{"compound": "Pt3PdNi4 intermetallic", "space_group": "#99", "method": "PET-OMat-S (machine-learned potential)", "minimum optical phonon frequency ω_min at the Γ point (imaginary modes negative) [cm⁻¹]": 55.27}
{"compound": "V4CrMn3 intermetallic", "space_group": "#123", "method": "PET-OMat-S (machine-learned potential)", "minimum optical phonon frequency ω_min at the Γ point (imaginary modes negative) [cm⁻¹]": 91.81}
{"compound": "Cu2ZrS3", "space_group": "Cc", "method": "PET-OMAD-S (machine-learned potential)", "minimum optical phonon frequency ω_min at the Γ point (imaginary modes negative) [cm⁻¹]": 28.08}
{"compound": "Li4NCl", "space_group": "#166", "system": "+3% biaxial strain in the (10-10) plane", "method": "PBEsol", "minimum optical phonon frequency ω_min at the Γ point (imaginary modes negative) [cm⁻¹]": 118.3, "⟨ε_∞⟩": 4.091, "long-wavelength index of refraction (isotropic average)": 2.022}
{"compound": "Zn3S2Se", "space_group": "#186", "system": "at 4 GPa", "method": "PBEsol", "minimum optical phonon frequency ω_min at the Γ point (imaginary modes negative) [cm⁻¹]": 35.78, "⟨ε_∞⟩": 6.384, "long-wavelength index of refraction (isotropic average)": 2.527}
{"compound": "ZnAsP", "space_group": "#156", "method": "PBEsol", "minimum optical phonon frequency ω_min at the Γ point (imaginary modes negative) [cm⁻¹]": 122.6}
{"compound": "C16H6N4O4", "space_group": "#4", "system": "at 1.5 GPa", "method": "r2SCAN+D3(BJ)", "minimum optical phonon frequency ω_min at the Γ point (imaginary modes negative) [cm⁻¹]": 33.43}
{"compound": "Ru4NiGe5 (ruthenium nickel germanide)", "space_group": "#12", "method": "r2SCAN", "minimum optical phonon frequency ω_min at the Γ point (imaginary modes negative) [cm⁻¹]": 79.28}
{"compound": "Hf2ZrS5Se", "space_group": "P3m1", "method": "PET-OMAD-S+D3(BJ) (machine-learned potential)", "minimum optical phonon frequency ω_min at the Γ point (imaginary modes negative) [cm⁻¹]": 27.20}
{"compound": "TaRuFeAl", "space_group": "F-43m", "method": "HISS", "minimum optical phonon frequency ω_min at the Γ point (imaginary modes negative) [cm⁻¹]": 213.1}
{"compound": "Fe8Co4PbGe3 (iron cobalt lead germanide)", "space_group": "#215", "method": "PBEsol", "minimum optical phonon frequency ω_min at the Γ point (imaginary modes negative) [cm⁻¹]": 89.73}
{"compound": "Cu2PbAs2 (copper lead arsenide)", "space_group": "#122", "method": "PET-OMAD-S (machine-learned potential)", "minimum optical phonon frequency ω_min at the Γ point (imaginary modes negative) [cm⁻¹]": -78.64}
{"compound": "ZrPt6Cu intermetallic", "space_group": "#123", "method": "PBEsol", "minimum optical phonon frequency ω_min at the Γ point (imaginary modes negative) [cm⁻¹]": 86.53, "reflectance R at λ = 589 nm [%]": 61.16, "refractive index at a wavelength of 589 nm": 4.593, "589 nm extinction coefficient": 4.003, "refractive index at a wavelength of 193 nm": 1.377, "193 nm extinction coefficient": 1.853}
{"compound": "C7H10O5", "space_group": "#1", "method": "MACE-MPA-0+D3(BJ) (machine-learned potential)", "minimum optical phonon frequency ω_min at the Γ point (imaginary modes negative) [cm⁻¹]": 74.22}
{"compound": "TiInCl6 (titanium indium chloride)", "space_group": "#148", "method": "r2SCAN", "minimum optical phonon frequency ω_min at the Γ point (imaginary modes negative) [cm⁻¹]": 85.81}
{"compound": "CS2", "space_group": "P42/mnm", "system": "at 6 GPa", "method": "PET-OMAD-S+D3(BJ) (machine-learned potential)", "minimum optical phonon frequency ω_min at the Γ point (imaginary modes negative) [cm⁻¹]": 109.8}
{"compound": "MnNi7 intermetallic", "space_group": "#229", "method": "MEAM (force field)", "minimum optical phonon frequency ω_min at the Γ point (imaginary modes negative) [cm⁻¹]": -115.4}
{"compound": "Mg3TeSe2", "space_group": "#71", "method": "SevenNet-l3i5 (machine-learned potential)", "minimum optical phonon frequency ω_min at the Γ point (imaginary modes negative) [cm⁻¹]": 59.75}
{"compound": "Mg2TaS3 (magnesium tantalum sulfide)", "space_group": "#164", "method": "SevenNet-0 (machine-learned potential)", "minimum optical phonon frequency ω_min at the Γ point (imaginary modes negative) [cm⁻¹]": 89.09}
{"compound": "SrTiAs2O8", "space_group": "#15", "method": "SevenNet-0+D3(BJ) (machine-learned potential)", "minimum optical phonon frequency ω_min at the Γ point (imaginary modes negative) [cm⁻¹]": 64.76}
{"compound": "VTi2Si2C5", "space_group": "P3m1", "method": "MACE-MPA-0 (machine-learned potential)", "minimum optical phonon frequency ω_min at the Γ point (imaginary modes negative) [cm⁻¹]": 80.33}
{"compound": "In2AlN2As", "space_group": "#156", "method": "PET-OMAD-S (machine-learned potential)", "minimum optical phonon frequency ω_min at the Γ point (imaginary modes negative) [cm⁻¹]": 25.85}
{"compound": "MgBi2O6 (magnesium bismuth oxide)", "space_group": "#113", "method": "MACE-MPA-0 (machine-learned potential)", "minimum optical phonon frequency ω_min at the Γ point (imaginary modes negative) [cm⁻¹]": 61.22}
{"compound": "Ni2Co4Al3 intermetallic", "space_group": "#164", "method": "EAM (force field)", "minimum optical phonon frequency ω_min at the Γ point (imaginary modes negative) [cm⁻¹]": 96.49}
{"compound": "V6GaRh intermetallic", "space_group": "#200", "method": "MACE-MPA-0 (machine-learned potential)", "minimum optical phonon frequency ω_min at the Γ point (imaginary modes negative) [cm⁻¹]": 85.56}
{"compound": "Nb4Zn3", "space_group": "P6/mmm", "method": "LDA", "minimum optical phonon frequency ω_min at the Γ point (imaginary modes negative) [cm⁻¹]": 136.5}
{"compound": "GaAl3Sb4 (gallium aluminum antimonide)", "space_group": "#215", "method": "PBEsol", "minimum optical phonon frequency ω_min at the Γ point (imaginary modes negative) [cm⁻¹]": 54.92, "n_e − n_o": 0.000}
{"compound": "C6H8N2O2", "space_group": "#14", "system": "at 4 GPa", "method": "r2SCAN+D3(BJ)", "minimum optical phonon frequency ω_min at the Γ point (imaginary modes negative) [cm⁻¹]": 75.30}
{"compound": "lanthanum yttriate", "space_group": "#156", "method": "r2SCAN", "minimum optical phonon frequency ω_min at the Γ point (imaginary modes negative) [cm⁻¹]": 117.9}
{"compound": "Fe2Ir4GaAl", "space_group": "P4/mmm", "method": "PBEsol", "minimum optical phonon frequency ω_min at the Γ point (imaginary modes negative) [cm⁻¹]": 88.04}
{"compound": "Fe2Pt2Ni5 intermetallic", "space_group": "#12", "method": "MACE-MPA-0 (machine-learned potential)", "minimum optical phonon frequency ω_min at the Γ point (imaginary modes negative) [cm⁻¹]": 70.45}
{"compound": "HfPSe", "space_group": "#71", "method": "PET-OMat-S (machine-learned potential)", "minimum optical phonon frequency ω_min at the Γ point (imaginary modes negative) [cm⁻¹]": 93.45}